Simulation summary

When gaseous GaF2I (name: difluoroiodogallium) is calculated with G0W0@ωB97X-D3(BJ)//ωB97X-D3(BJ) (remark: not checked against measurements), the binding energy of the occupied level numbered 8 from the HOMO, degenerate sets counted once is 28.4 eV and the binding energy of the occupied level numbered 9 from the HOMO, degenerate sets counted once is 36.2 eV.
We ran detailed balance with unit sticking on rev-vdW-DF2 on Ir(100) with adsorbed C₂H₂ (remark: this method missed its lab check on binding energies) and found that its base-10 logarithm of the desorption rate constant in s⁻¹ at 200 °C is -21.8, its base-10 logarithm of the desorption rate constant in s⁻¹ at 300 °C is -15.0 and its base-10 logarithm of the desorption rate constant in s⁻¹ at 400 °C is -10.3.
We ran r2SCAN molecular dynamics on one impact of a neutral 50 eV Ar atom on α-cristobalite SiO2(101) with 4.9 OCH3 per nm² (incident along the normal, on a line that passes 2.00 Å from H 1.9 Å above the top and 1.51 Å from H 0.6 Å above the top, slab at 0 K, depths below the host's highest atom, negative above it) (remark: one trajectory, not a mean) and found that its distance between the projectile and the closest atom at time 0.8 fs is 2.99 Å, its distance between the projectile and the closest atom at time 5 fs is 2.54 Å, its distance between the projectile and the closest atom at time 9.2 fs is 2.22 Å, its distance between the projectile and the closest atom at time 13.4 fs is 2.10 Å, its distance between the projectile and the closest atom at time 17.6 fs is 1.83 Å and its distance between the projectile and the closest atom at time 21.9 fs is 1.72 Å.
When the gas-phase ion-pair formation e⁻ + SbCl2(OiPr) → SbCl2⁻ + OiPr⁺ (rearranged) + e⁻ is calculated with CCSD(T)//ωB97X-D3(BJ) (remark: not checked against measurements; a ground state's spin is unsure), the thermochemical reaction threshold ΔE(0 K) is 7.11 eV.
We ran harmonic transition-state theory on RPBE//rev-vdW-DF2 on the AlI₃* + CuCl* → AlClI₃* + Cu* step on the (001) facet of the η2 phase of CuAl with Al/Cu termination, Miller indices referred to axes b < c < a (remark: the barrier may be too low, as DFT didn't follow the whole path) and found that its log10 of the site-normalized forward rate constant in s⁻¹ at unit coverages, 200 °C is 8.0, its log10 of the site-normalized forward rate constant in s⁻¹ at unit coverages, 300 °C is 8.9, its log10 of the site-normalized forward rate constant in s⁻¹ at unit coverages, 400 °C is 9.5 and its 300 °C reverse rate constant per site at unit coverages, log10(k/s⁻¹) is 13.0.
We ran HSE06 on r2SCAN geometries on an O atom (bonded to 1 In, 1 Ga and 2 Zn at 1.86 to 2.25 Å) in a-InGaZnO (In:Ga:Zn = 2:1:3) (defect-free, melt-quenched sample 6) (remark: such values missed their lab check; a learned potential made the glass) and found that its electric quadrupole coupling constant C_Q of the O-17 nucleus is -2.68 MHz.
We ran RPBE on a single Cl adatom on Rh(111) (remark: not checked against measurements) and found that its energy change on adsorbing an isolated atom on the surface (negative if bound) is -3.040 eV.
When fluorine loss from adsorbed SiCl₂F₂ (SiCl₂F₂* → SiCl₂F* + F*) on the Ni/Si-terminated NiSi(010) slab with bulk axes b < a < c is calculated with rev-vdW-DF2 (remark: this method missed its lab check; the path may rise further; only an estimate, as no saddle converged), the activation energy (Ea) relative to the adsorbed reactant state is 0.82 eV and the Ea,app (from the gas-phase reactant) is 0.50 eV.
When an O atom (bonded to 1 In and 2 Ga; 1.74 Å from the defect) at an O vacancy holding two H (charge +2; as one H on metal and a hydroxyl; the missing O was bonded to 3 Ga; nearest metals Ga at 1.9 Å, Ga at 2.0 Å, Ga at 2.4 Å, In at 3.3 Å and Ga at 3.3 Å) in indium gallium oxide (amorphous, 1 In per 1 Ga) is calculated with r2SCAN meta-GGA (remark: not checked against measurements; a learned potential made the glass; without the cell's charged background, about 0.2 eV higher per unit of positive charge; with the core hole its sign may differ), the initial-state O 1s binding energy relative to the average for oxygen in the defect-free film is 0.00 eV and the initial-state O 1s core-level binding energy shift relative to the same atom in the defect-free structure is 0.42 eV.
When a surface Al atom (bonded to F and 3 N; 1.7 Å below the adsorbate-free surface's top heavy atom; one of 2 alike) beside intact adsorbed SiCl4 on (0001)-oriented AlN with three-quarters of a monolayer of fluorine atoms, referenced to the topmost aluminum layer (surface coverage 1.00 nm⁻²) is calculated with r2SCAN+rVV10 (remark: the slab has an unscreened polarization field; at best metastable, as a reacted form is lower; a bond of the surface opens), the internuclear distance of the aluminum-fluorine bond is 1.65 Å, the min. Al-N bond distance is 1.89 Å and the Al-N bond length (max) is 1.91 Å.
When Na_In in bixbyite indium sesquioxide (Ia3̄, cubic) (In site with 6 O ligands, mean bond length 2.18 Å, net spin moment 1 μB when the charge is -1 and 0 μB when it is -2) is calculated with HSE06 hybrid DFT (remark: one charge is never the lowest (negative U); such energies were too low in their lab check), the Eem^vert (e⁻ capture, initial q = -1) is 0.28 eV.
When vacancy-assisted vanadium migration in tungsten semicarbide (P3̄1m, trigonal) (substitutional on the W site, paired with V_W) is calculated with PBEsol on r2SCAN geometries (remark: not checked against measurements; activation energies built on it missed their lab check), the migration energy along [001] is 2.61 eV, the upper bound on the barrier to 3D long-range migration, Em is 2.84 eV and the E_saddle,max (solute hops) − E_min (solute–vacancy pair) is 2.31 eV.
When an O atom (bonded to 3 Ga at 1.83 to 1.88 Å) in gallium zinc oxide (amorphous, 5 Ga per 1 Zn) (defect-free, melt-quenched sample 4) is calculated with HSE06 on r2SCAN geometries (remark: such values missed their lab check; a learned potential made the glass), the electric quadrupole coupling constant C_Q of the O-17 nucleus is 5.61 MHz.
When the reaction CH3CH(CH2)CH3* → CH3C(CH2)CH3* + H* on Al-terminated Ni2Al3(10-11) is calculated with r2SCAN+rVV10//rev-vdW-DF2 (remark: the same calculation in rev-vdW-DF2 missed its lab check; the barrier may be too low, as DFT didn't follow the whole path), the activation energy (Ea) relative to the adsorbed reactant state is 0.95 eV.
We ran r2SCAN meta-GGA on the (112̄1) twin boundary of WC-structure TaN doped with F on an interstitial site (best interstitial site found, one segregated atom per 0.66 nm² of boundary plane) (remark: not checked against measurements) and found that its interstitial segregation energy with respect to bulk TaN (negative if segregation is exothermic) is -1.11 eV.
We ran RPBE//r2SCAN+rVV10 on the reaction NiCl2(NH3)2* + 2 H* (on O) → Ni vacancy holding 2 H + NiCl2(NH3)2(g) at a top Ni atom (originally bonded to 5 O) on bare (100) facet of NiO (A = 1.38 nm² per surface cell) (remark: not checked against measurements; another spin state is close in energy) and found that its E_des of the etch product is 0.05 eV.
We ran r2SCAN ΔSCF on r2SCAN+rVV10 geometries on a Co atom (bonded to 7 C, and to W of the surface) of intact adsorbed CoCp(CO)2 on clean W(110) (surface coverage 0.88 nm⁻²) (remark: not checked against measurements; at best metastable, as a reacted form is lower; less sure for a transition metal in a compound) and found that its core-level Co 2p3/2 binding-energy shift (relative to Co bonded to 7 C in gaseous CoCp(CO)2, after adding the adsorbate-free surface's work function) is -2.29 eV, its initial-state part of the Co 2p3/2 shift (relative to Co bonded to 7 C in gaseous CoCp(CO)2, after adding the adsorbate-free surface's work function) is 1.02 eV and its final-state (screening) part of the Co 2p3/2 shift (relative to Co bonded to 7 C in gaseous CoCp(CO)2, after adding the adsorbate-free surface's work function) is -3.31 eV.
When the (Siᵢ–Zn_Si) defect complex in silicon (overall spin moment 1 μB when the defect charge is +1, 0 μB when it is 0) is calculated with DD-r2SCAN (remark: it has rearranged away from the named sites; such values missed their lab check), the Eem^vert (e⁻ capture, initial q = +1) is 0.47 eV, the E_opt (vertical), electron photoionization to the conduction band from charge 0 is 0.49 eV, the photon energy of vertical emission on hole capture at charge 0, if radiative is 0.65 eV and the vertical absorption energy for exciting a valence band electron to the defect at charge +1 is 0.67 eV.
When the reaction Al-O + H2 → Al-H + H-O of one molecule with one Al-O bond in HfAl₂O₅ in non-crystalline form (at one 1.79 Å bond picked as typical, with the attacked Al bonded to 4 O, and the leaving O to 2 Al and 2 Hf at angles of 107°, 109° and 110° to the bond, before the molecule comes) is calculated with r2SCAN+rVV10 (remark: a learned potential made the glass), the partial charge of the attacked aluminum from Bader analysis is 2.48 e and the leaving O Bader charge is -1.57 e.
We ran ωB97X-D3(BJ) on the activated complex in the gas-phase protolytic reaction between SiH₂I₂ and CH₃SH that yields SiHI₂SCH₃ and H₂ (on the singlet potential energy surface) and found that its absolute value of the imaginary frequency is 1390 cm⁻¹, its Si–H bond length (additional bond between the reactants) is 1.98 Å, its Mayer bond index of the additional Si–H bond joining the two reactants is 0.13 and its Σq_Hirshfeld (atoms of reactant 1) is -0.23 e.
When an ordered alloy with Sb on 1 of 8 P sites in InP (F-43m) (neutral In8P7Sb cell of symmetry F-43m) is calculated with r2SCAN meta-GGA, the average cell edge a reduced to the host unit cell is 5.989 Å.
We ran rev-vdW-DF2//r2SCAN+rVV10 on the ligand transfer F* + HfCl4 → Cl* + HfFCl3, which hands Cl to a top Zn atom (originally bonded to 4 F and 1 O) on fluorinated (101̄0) facet of wurtzite-phase ZnO carrying 11.9 F per square nanometre (A = 1.34 nm² per surface cell) (remark: not checked against measurements; the surface is metastable, as it has a lower form) and found that its reactant adsorption energy before reaction (negative means binding) is -1.61 eV, its ΔEr from isolated reactants to desorbed products is -0.73 eV, its ΔE_rxn (separated reactants → adsorbed products, before desorption) is -1.63 eV and its reaction energy of the product desorption step is 0.89 eV.
When the (Zn_Al–Hf_Al) defect complex in α-aluminium oxide (charge -1, spin 1/2, about C1 symmetry, nucleus: Al with 6 O at 1.78 to 2.01 Å, 3.63 Å from the atom with the most spin) is calculated with r2SCAN on HSE06 geometries, the ²⁷Al nuclear quadrupole coupling constant (NQCC) is -6.55 MHz and the Voronoi spin population of the atom is 0.006 electrons.
We ran HSE06 hybrid DFT on In on Al's site in GaAlSb2 (P-4m2) (an ordered alloy, with the pure elements as reservoirs) (remark: not checked against measurements) and found that its midgap formation energy is 0.26 eV, its stable charge state q at midgap EF is 0.00 e and its formation energy in the 0 charge state with the Fermi level at the valence band maximum is 0.26 eV.
We ran r2SCAN+rVV10 on one N2 molecule in As₂Se₃ in non-crystalline form (at the minimum-energy site of one simulation cell, centre 2.76 Å from the closest atom of the guest-free glass, closest contact N···Se = 3.13 Å) (remark: not checked against measurements; a learned potential made the glass) and found that its insertion energy (from the gas phase, negative when bound) is 0.03 eV and its ZPE correction to the solution energy is 0.04 eV.
We ran r2SCAN meta-GGA on a Ga atom (bonded to 5 O; 3.72 Å from the defect) at an O vacancy holding one H (charge -1; as H on metal; the missing O was bonded to 1 In and 2 Zn; nearest metals Zn at 1.7 Å, Zn at 1.9 Å, In at 2.3 Å, Ga at 3.3 Å and Ga at 3.7 Å) in a-InGaZnO (In:Ga:Zn = 1:2:1) (remark: such values missed their lab check; a learned potential made the glass; metals trap two of the electrons, and in HSE06 such forms are almost never as stable as charge +1) and found that its ⁷¹Ga quadrupole coupling constant (C_Q) is 10.3 MHz and its η (EFG) is 0.52.
We ran PBEsol on HSE06 geometries on Pd_Ti in rutile (titania) (charge +1, spin 1/2, about C1 symmetry, nucleus: O with 3 Ti at 1.92 to 2.05 Å, 2.76 Å from the atom with the most spin, mean of 2 alike) (remark: a lower, rearranged state exists) and found that its isotropic ¹⁷O hyperfine constant A_iso is -1.69 MHz, its anisotropic ¹⁷O hyperfine coupling constant b (A∥ = a + 2b) is -4.66 MHz, its oxygen-17 quadrupole coupling constant (QCC) is 0.98 MHz and its Voronoi spin population of the atom is 0.028 electrons.
When vacancy-assisted Pt migration in dinickel silicide (Pnma, orthorhombic) (Ni sublattice, paired with V_Ni, lattice parameters b < a < c) is calculated with RPBE on r2SCAN geometries (remark: not checked against measurements; activation energies built on it missed their lab check), the migration energy along [010] is 1.20 eV, the upper-bound migration barrier for diffusion in the (100) plane is 1.30 eV, the upper bound on the barrier to 3D long-range migration, Em is 1.47 eV and the E_saddle,max (solute hops) − E_min (solute–vacancy pair) is 0.92 eV.
When C on Si's site next to C on Si's site in 4H-SiC (P63mc) (4H polytype, charge +1, spin 1/2, on the quasi-cubic site of Si and the quasi-cubic site of Si, about C1 symmetry) is calculated with DD-PBE0 on HSE06 geometries, the total spin-up minus spin-down population of the C atoms is 0.93 electrons and the total spin-up minus spin-down population of the Si atoms is 0.07 electrons.
When a C atom (in C3H7Cl2Si; bonded to 2 H and 2 C) of reacted Si(nPr)Cl3 (split into C3H7Cl2Si (on Cu and O) and Cl (on Cu)) on clean Cu₂O(111) slab (surface coverage 0.81 nm⁻²) is calculated with r2SCAN on r2SCAN+rVV10 geometries (remark: another termination may be more stable; the surface is metastable, as it has a lower form; includes a rearrangement of the slab; other products may be lower), the initial-state Bader charge of C (no core hole) is 0.07 e, the Bader charge of C with the core hole (hole charge included) is -1.06 e and the ΔN_Bader of the adsorbate (core-hole state minus ground state, overestimates charge transfer) is 0.15.
When the band of the Hf-O stretch of O bonded to Hf and three Zr (mixed with the Zr-O stretch of O bonded to Hf and three Zr; Zr-O stretch of O bonded to Hf and Zr; one mode per cell) at the reacting site before the step O-HfCl3* + H2O → O-HfCl2(OH)* + HCl (earlier: HfCl4 binds at O-H and loses Cl as HCl) on hydroxylated (1̄11) face of monoclinic-phase ZrO₂ with bridge-bonded OH at an areal density of 4.5 nm⁻² (A_cell = 1.3 nm²) is calculated with r2SCAN+rVV10 (remark: less sure, as it couples to atoms that were held), the relative contribution of the named vibration to the band is 41 %.
We ran DD-PBE0 on HSE06 geometries on the (Hᵢ–Ga_Hf) defect complex in ordered Hf₀.₅Zr₀.₅O₂ (Pc, monoclinic) (polar orthorhombic phase, Hf and Zr in alternate (001) planes, charge +1, spin 1/2, about C1 symmetry, nucleus: Hf with 7 O at 2.09 to 2.29 Å, 3.49 Å from the atom with the most spin) (remark: a lower, rearranged state exists; the isotropic part lacks core polarization) and found that its isotropic component of the ¹⁷⁷Hf hyperfine tensor is -11.6 MHz and its dipolar ¹⁷⁷Hf hyperfine coupling constant T (A∥ = a_iso + 2T) is -0.33 MHz.